Simulation summary

With HSE, we obtain for MgAu2TiO4 (C2/m) an average volume per atom of 12.4 Å³ per atom.
With r²SCAN+rVV10, we obtain for PbSn3Te4 (Pm-3m) an area-averaged γ of the equilibrium crystal shape (ECS) of 0.37 J/m², a flatness of the equilibrium crystal habit of 1, an elongation of the Wulff shape of 1, a Wadell sphericity of the Wulff polyhedron of 0.95 and a formation energy of a 5 nm nanoparticle of -0.235 eV atom⁻¹.